Calculated properties

RPBE ΔSCF on r2SCAN+rVV10 geometries gives an I atom (bonded to H, and to 3 Rh of the surface) of intact adsorbed HI on bare Rh(111) (coverage 1.01 per nm²) (remark: its lab check passed, but had no case like this; at best metastable, as a reacted form is lower) an I 3d5/2 BE (vs. E<sub>F</sub>, one-point calibration to experiment) of 620.78 eV.

PBEsol ΔSCF on r2SCAN+rVV10 geometries gives an I atom (in H2ISi; bonded to Si) of reacted SiH2I2 (split into H2ISi (on As) and I (on In)) on bare In0.5Ga0.5As(110) (coverage 0.69 per nm²) (remark: its lab check passed, but had no case like this; the alloy is an ordered stand-in; other products may be lower) an I 3d5/2 BE (vs. E<sub>vac</sub> of the adsorbate-free surface, one-point calibration to experiment) of 625.24 eV.

PBEsol ΔSCF on r2SCAN+rVV10 geometries predicts that an I atom (bonded to H, and to 2 Mo of the surface) of intact adsorbed HI on bare Mo(110) slab (surface coverage 0.89 nm⁻²) (remark: its lab check passed, but had no case like this; at best metastable, as a reacted form is lower) has an I 3d5/2 BE (vs. E<sub>F</sub>, one-point calibration to experiment) of 620.94 eV.

r2SCAN ΔSCF on r2SCAN+rVV10 geometries predicts that an I atom (bonded to 4 Ta of the surface; one of 2 alike) of reacted SiH2I2 (split into SiH (on Ta), H (on Ta) and 2 × I (on Ta)) on bare Ta(110) slab (surface coverage 0.81 nm⁻²) (remark: its lab check passed, but had no case like this; other products may be lower) has an I 3d5/2 BE (vs. E<sub>F</sub>, one-point calibration to experiment) of 620.43 eV.

RPBE ΔSCF on r2SCAN+rVV10 geometries gives an I atom (bonded to Ti of the surface) of reacted SiI4 (split into I3Si (on Ti) and I (on Ti)) on clean TiN(100) surface (surface coverage 0.86 nm⁻²) (remark: its lab check passed, but had no case like this; other products may be lower) an I 3d5/2 BE (vs. E<sub>F</sub>, one-point calibration to experiment) of 618.97 eV.

HSE06 ΔSCF on r2SCAN+rVV10 geometries predicts that an I atom (bonded to Si) of intact adsorbed SiH2I2 on hydroxyl-terminated wurtzite ZnO(0001) with bridging OH at a surface density of 5.6 nm⁻² (surface coverage 0.92 nm⁻²) (remark: its lab check passed, but had no case like this; the slab has an unscreened polarization field; the slab's own field lowers the top's lines by roughly 0.2 eV against the substrate's; at best metastable, as a reacted form is lower; a bond of the surface opens) has an I 3d5/2 BE (vs. E<sub>vac</sub> of the adsorbate-free surface, one-point calibration to experiment) of 623.30 eV.

RPBE ΔSCF on r2SCAN+rVV10 geometries gives an I atom (bonded to Si, and to Si and Co of the surface; one of 2 alike) of intact adsorbed SiI4 on adsorbate-free CoSi<sub>2</sub>(111) cut to expose an intact Si-Co-Si sandwich layer (surface coverage 0.91 nm⁻²) (remark: its lab check passed, but had no case like this; at best metastable, as a reacted form is lower) an I 3d5/2 BE (vs. E<sub>F</sub>, one-point calibration to experiment) of 619.80 eV.

HSE06 ΔSCF on r2SCAN+rVV10 geometries predicts that an I atom (bonded to Hf, and to Hf of the surface; I-Hf 2.95 Å, I-surface Hf 3.03 Å) of intact adsorbed HfI4 on clean m-HfO<sub>2</sub>(-111) (surface coverage 0.76 nm⁻²) (remark: its lab check passed, but had no case like this) has an I 3d5/2 BE (vs. E<sub>vac</sub> of the adsorbate-free surface, one-point calibration to experiment) of 624.58 eV.